Simulation summary

compound & symmetry & theory & mass per unit volume [g/cc] & decomposition energy ΔE$_{d}$ (compound minus competing phases) [meV atom⁻¹] & cohesive energy [eV/atom] \\
\hline
KNa$_{2}$BO$_{3}$ & Pmmn, #59 & DFT-r2SCAN & 2.58 & -20 & 4.68 \\